DFT results

r²SCAN gives AuI4NaO12 (space group #1) a zz component of the Na electric-field-gradient tensor in its principal axis system of -0.81 ×10²¹ V/m², a Na-site field-gradient asymmetry parameter of 0.66, a magnitude of the Na quadrupole coupling constant of 2.03 MHz and a frequency of the uppermost Na NQR line of 1.09 MHz.
r2SCAN+U predicts that F6GaMo (space group #148) has a zz component of the Ga electric-field-gradient tensor in its principal axis system of -0.56 ×10²¹ V/m², a Ga-site field-gradient asymmetry parameter of 0.00, a magnitude of the Ga quadrupole coupling constant of 2.30 MHz, a frequency of the uppermost Ga NQR line of 1.15 MHz, a zz component of the Mo electric-field-gradient tensor in its principal axis system of -0.71 ×10²¹ V/m² and a Mo-site field-gradient asymmetry parameter of 0.00.
r²SCAN gives SrRh2Al10 (space group Cmcm) a zz component of the Sr electric-field-gradient tensor in its principal axis system of -0.62 ×10²¹ V/m², a Sr-site field-gradient asymmetry parameter of 0.73, a magnitude of the Sr quadrupole coupling constant of 4.56 MHz, a frequency of the uppermost Sr NQR line of 0.726 MHz, a zz component of the Rh electric-field-gradient tensor in its principal axis system of -2.44 ×10²¹ V/m² and a Rh-site field-gradient asymmetry parameter of 0.93.
r2SCAN+U gives AgCu2F5 (space group P21/m) a zz component of the Ag electric-field-gradient tensor in its principal axis system of 2.79 ×10²¹ V/m², an Ag-site field-gradient asymmetry parameter of 0.17, a zz component of the Cu electric-field-gradient tensor in its principal axis system of -22.2 ×10²¹ V/m², a Cu-site field-gradient asymmetry parameter of 0.58, a magnitude of the Cu quadrupole coupling constant of 118 MHz and a frequency of the uppermost Cu NQR line of 62.3 MHz.
r²SCAN gives B5O10YZn (space group #14) a zz component of the Y electric-field-gradient tensor in its principal axis system of -12.5 ×10²¹ V/m², an Y-site field-gradient asymmetry parameter of 0.54, a zz component of the Zn electric-field-gradient tensor in its principal axis system of 4.62 ×10²¹ V/m², a Zn-site field-gradient asymmetry parameter of 0.52, a magnitude of the Zn quadrupole coupling constant of 13.6 MHz and a frequency of the uppermost Zn NQR line of 3.90 MHz.
r²SCAN gives elpasolite F6InNaRb2 a zz component of the Rb electric-field-gradient tensor in its principal axis system of 0.00 ×10²¹ V/m², a zz component of the Na electric-field-gradient tensor in its principal axis system of 0.00 ×10²¹ V/m², a zz component of the In electric-field-gradient tensor in its principal axis system of 0.00 ×10²¹ V/m², a zz component of the F electric-field-gradient tensor in its principal axis system of 6.94 ×10²¹ V/m² and a F-site field-gradient asymmetry parameter of 0.00.
r²SCAN predicts that Au4Sc3Si2 (space group #12) has a zz component of the Si electric-field-gradient tensor in its principal axis system of 3.31 ×10²¹ V/m² and a Si-site field-gradient asymmetry parameter of 0.29.
r2SCAN+rVV10 gives Ag2AsRbSe4 (space group #23) a zz component of the As electric-field-gradient tensor in its principal axis system of -1.31 ×10²¹ V/m², an As-site field-gradient asymmetry parameter of 0.59, a magnitude of the As quadrupole coupling constant of 9.89 MHz, a frequency of the uppermost As NQR line of 5.22 MHz, a zz component of the Se electric-field-gradient tensor in its principal axis system of 47.9 ×10²¹ V/m² and a Se-site field-gradient asymmetry parameter of 0.53.